Computed values

We ran r2SCAN on As1 Ca1 Ga1 Ir2 [P4/nmm, no. 129] and found that its mean interband ε2 from 800 to 2500 nm is 30.
We ran r2SCAN on Hf1 Nb1 P1 [Pnma, no. 62] and found that its mean interband ε2 from 800 to 2500 nm is 34.
When Al4 In1 Sr2 Zn3 [P-4m2, no. 115] is calculated with r2SCAN, the mean interband ε2 from 800 to 2500 nm is 19.
When Hf4InAlC2 [P-6m2] is calculated with r2SCAN, the mean interband ε2 from 800 to 2500 nm is 19.
We ran r2SCAN+rVV10 on Pt1 Se2 Te1 Y4 [P2/m, no. 10] and found that its mean interband ε2 from 800 to 2500 nm is 18.
When Sb1 V5 [Cmmm, no. 65] is calculated with r2SCAN, the mean interband ε2 from 800 to 2500 nm is 45.
When Lu2 Pt1 [Pnma, no. 62] is calculated with r2SCAN, the mean interband ε2 from 800 to 2500 nm is 30.
When Ni2 Ru1 Ta2 [P4/mbm, no. 127] is calculated with r2SCAN, the mean interband ε2 from 800 to 2500 nm is 38.
When Cu1 Ti4 Zn3 [P4/mmm, no. 123] is calculated with r2SCAN, the mean interband ε2 from 800 to 2500 nm is 24.
We ran r2SCAN on Mn2 Nb3 V1 [P4/mmm, no. 123] and found that its mean interband ε2 from 800 to 2500 nm is 39.
When Ag1 Au1 Pd1 [C2/m, no. 12] is calculated with r2SCAN, the mean interband ε2 from 800 to 2500 nm is 24.
When Al1 Mn2 Ti1 [P4/mmm, no. 123] is calculated with r2SCAN, the mean interband ε2 from 800 to 2500 nm is 27.
We ran r2SCAN on C2 Se1 Zr4 [R-3m, no. 166] and found that its mean interband ε2 from 800 to 2500 nm is 28.
We ran r2SCAN on Ca2 Rh2 Sn1 [C2/c, no. 15] and found that its mean interband ε2 from 800 to 2500 nm is 30.
We ran r2SCAN on Ti3Ir2Ga [P4/mmm] and found that its mean interband ε2 from 800 to 2500 nm is 29.
We ran r2SCAN on Co1 Ni2 Sb6 [P-31m, no. 162] and found that its mean interband ε2 from 800 to 2500 nm is 28.
When Pt3 Sb1 Y1 [I4mm, no. 107] is calculated with r2SCAN, the mean interband ε2 from 800 to 2500 nm is 27.
When Ta2NbRh9 [P4/mmm] is calculated with r2SCAN, the mean interband ε2 from 800 to 2500 nm is 31.
We ran r2SCAN+rVV10 on Al1 Sb1 Se4 [C2/m, no. 12] and found that its mean interband ε2 from 800 to 2500 nm is 3.1.
When TaVGe [Pnma] is calculated with r2SCAN, the mean interband ε2 from 800 to 2500 nm is 42.
We ran r2SCAN on As1 Pd1 Sm1 [P63mc, no. 186] and found that its mean interband ε2 from 800 to 2500 nm is 6.8.
We ran r2SCAN on Hf2ZrPd4Si4 [Immm] and found that its mean interband ε2 from 800 to 2500 nm is 33.
When Nb3 Sb2 Ti3 [R32, no. 155] is calculated with r2SCAN, the mean interband ε2 from 800 to 2500 nm is 38.
We ran r2SCAN on Mg2 Pd3 [C2/m, no. 12] and found that its mean interband ε2 from 800 to 2500 nm is 31.
We ran r2SCAN on TiSb [P63/mmc] and found that its mean interband ε2 from 800 to 2500 nm is 34.
When Sn1 Ta2 Ti1 [P4/mmm, no. 123] is calculated with r2SCAN, the mean interband ε2 from 800 to 2500 nm is 40.
We ran r2SCAN on Co1 Si3 Sm1 [I4mm, no. 107] and found that its mean interband ε2 from 800 to 2500 nm is 30.
When Ba1 Ga1 Ge1 Sr1 [Amm2, no. 38] is calculated with r2SCAN, the mean interband ε2 from 800 to 2500 nm is 11.
We ran r2SCAN on As2 Hf1 Sc1 [R-3m, no. 166] and found that its mean interband ε2 from 800 to 2500 nm is 7.6.
We ran r2SCAN on Pd7ZnSb2As2 [I4/mmm] and found that its mean interband ε2 from 800 to 2500 nm is 48.
We ran r2SCAN on Bi1 P2 S3 Sc6 [C2/m, no. 12] and found that its mean interband ε2 from 800 to 2500 nm is 15.
We ran r2SCAN on Ag4 Al1 Au5 [P4/mmm, no. 123] and found that its mean interband ε2 from 800 to 2500 nm is 33.